crystal & case & method & remark & piezoelectric charge coefficient (d31) [pm/V] & piezoelectric charge coefficient (d32) [pm/V] & piezoelectric charge coefficient (d15) [pm/V] & piezoelectric charge coefficient (d24) [pm/V] \\
\hline
polar orthorhombic Hf0.5Zr0.5O2 (space group 29) with cation-site Lu at 12.5% and compensating O vacancies on 3.12% of the O sublattice & stress-free, one quasi-random Hf14Zr14Lu4O62 cell, single domain, axis 1 the long one and 3 along the polarization as counted from fluorite & r2SCAN+rVV10 & not checked against measurements & 2.5 & -3.5 & 3.6 & 10.4 \\